Computed values

We ran DFT-HSE06 on oxygen-vacancy–nitrogen complex near the interface of an amorphous HfO₂ film on amorphous In₂O₃ (a-HfO₂ side of interface 1, d = 0.0 Å) (remark: one site in one model; a metastable level; this method missed its lab check) and found that its defect level (0/-1) above E_V of a-In₂O₃ is 1.56 eV.